{"formula": "HfO2", "sg": "Pca21", "case": "Si–Si complex (SiHf–SiHf), charge -1, spin 1/2, about C1 symmetry, nucleus: Si with 3 O at 1.65 to 1.69 Å, part of the defect and with the most spin", "xc": "DD-PBE0 on HSE06 geometries", "remark": "this charge is never the stable one; the electron may be partly the host's own", "site spin magnetisation (Voronoi-cell integration) [electrons]": 0.610}
{"formula": "4H-SiC", "case": "Hg-on-Si substitution (HgSi), 4H polytype, charge -1, spin 1/2, on the hexagonal site of Si, about C1 symmetry, nucleus: Si with 4 C at 1.84 to 1.90 Å, 1.84 Å from the atom with the most spin, mean of 2 alike", "xc": "r2SCAN on HSE06 geometries", "site spin magnetisation (Voronoi-cell integration) [electrons]": 0.001}